Simulation summary

When cubic potassium copper trifluoride is calculated with MS-PBEl, the density of states within about 0.4 eV of the Fermi level is 0.338 states/eV per atom. When neutral antisite manganese on the zirconium sublattice (Mn<sub>Zr</sub>) (13-fold site) in Zr<sub>3</sub>Mn<sub>2</sub>Au (P4/mmm) (pure-element reservoirs, 24-atom supercell) is calculated with DFT-PBEsol (remark: doubtful: the cells may be in different spin or electronic states, so their differences needn't come from the stated change), the formation energy is 1.20 eV. We ran DFT-PBEsol on Fe<sub>3</sub>NiGa<sub>12</sub> (Amm2) and found that its formation energy is -0.27 eV per atom. When Sr3Mg3Sn2O (P1) is calculated with DFT-PBEsol, the mean distance from Mg to its nearest neighbour is 2.106 Å. We ran DFT (LDA) on a neutral vacancy on the copper sublattice (V<sub>Cu</sub>) in Co<sub>2</sub>CuAl<sub>2</sub> (I4/mmm) (calculated in a cell of 25 atoms) and found that its density of states within about 0.4 eV of the Fermi level is 0.778 states/eV per atom, its spin polarisation near the Fermi level is -49.49 %, its net spin moment of the cell is 11.53 μB and its largest spin moment on one atom is 1.204 μB. We ran TASK on a 2D slab of PtS<sub>2</sub>Cl<sub>2</sub> (C2/m) (3-layer slab) and found that its electron affinity is 6.27 eV. We ran r2SCAN+rVV10 on neutral antisite vanadium on the cobalt sublattice in VCo<sub>2</sub>Ga<sub>3</sub> (P4/mmm) (pure-element reservoirs, 24-atom supercell) (remark: doubtful) and found that its formation energy is 0.22 eV. We ran DFT-r2SCAN on a neutral vacancy on the copper sublattice (V<sub>Cu</sub>) in ZrRh<sub>2</sub>Cu (Fm-3m) (calculated in a cell of 32 atoms) and found that its density of states within about 0.4 eV of the Fermi level is 0.641 states/eV per atom.